Calculations on a Zn atom (bonded to 4 O at 1.93 to 2.10 Å) in glassy InGaZnO4 (quenched sample no. 4, free of defects) with r²SCAN (remark: such values missed their lab check; a learned potential made the glass) yield a ⁶⁷Zn C_Q of -17.6 MHz and a ηQ of 0.14.